Q: What does DFT-r2SCAN give for Zr2TaCN [#5] (on the lattice of Zr2VCN)?
A: The resistivity at 300 K is 39.5 μΩ cm.